Simulation summary

| formula | space group | case | theory | remark | result |
|---|---|---|---|---|---|
| Sc<sub>5</sub>AlN<sub>6</sub> | C2/m | +0.75% uniaxial strain parallel to [100] | PET-OMAD-S+D3(BJ) (machine-learned potential) | - | ΔE vs. the undeformed cell 0.720 meV per atom; uniaxial tensile stress (negative in compression) 2.990 GPa |
| MgZr<sub>2</sub>TiBi<sub>2</sub> | Immm | under biaxial strain of +2% in the (001) plane | MACE-MPA-0 (machine-learned potential) | doubtful: it relaxed to a cell whose proportions differ from the given one's by over 8% | ΔE vs. the undeformed cell 5.875 meV per atom; mean in-plane stress (negative in compression) 2.008 GPa |
| Al<sub>3</sub>B<sub>5</sub>As<sub>8</sub> | Cm | under biaxial strain of -1% in the (010) plane | PET-MAD-S 1.6 (machine-learned potential) | - | ΔE vs. the undeformed cell 2.231 meV per atom; mean in-plane stress (negative in compression) -2.147 GPa |
| SnS2 | I4/m | +1.5% uniaxial strain along [001] | GGA-PBEsol | - | ΔE vs. the undeformed cell 1.422 meV per atom; uniaxial tensile stress (negative in compression) 1.144 GPa |
| BiSbTe3 | - | sheet, +1.5% biaxial strain in its plane | r²SCAN | - | ΔE vs. the undeformed cell 3.481 meV per atom; mean in-plane 2D stress (positive = tensile) 1.115 N/m |
| ordered HgS<sub>0.8</sub>Te<sub>0.2</sub> | I-4m2 | under biaxial strain of +1% in the (100) plane | DFT-LDA | - | ΔE vs. the undeformed cell 1.316 meV per atom; mean in-plane stress (negative in compression) 0.825 GPa |
| cubic BaTiO3 | Pm-3m | +2.4% shear strain between [001] and [110] | GGA-PBEsol | - | ΔE vs. the undeformed cell 2.739 meV per atom; shear stress component 3.026 GPa |
| Pb<sub>2</sub>O<sub>3</sub> | Cmcm | -1% uniaxial strain parallel to [100] | PET-MAD-S 1.6 (machine-learned potential) | - | ΔE vs. the undeformed cell 0.994 meV per atom; uniaxial tensile stress (negative in compression) -2.050 GPa |